Simulation summary

(101)-oriented alpha-cristobalite SiO2 with 4.9 Q3 Si-OH surface sites per nm², band of the symmetric Si-C stretch of CH3 bonded to Si (mixed with the symmetric Si-O stretch of O bonded to two Si; one mode per cell) at the reacting site before the step O-SiMe3* + AlCl3 → O-AlCl2* + SiMe3Cl (earlier: SiMe3(NMe2) binds at O-H and loses NMe2 as HNMe2), 1.6 nm² surface cell by rev-vdW-DF2 (remark: such values missed their lab check in r2SCAN+rVV10; less sure, as it couples to atoms that were held) => harmonic frequency ω 579 cm-1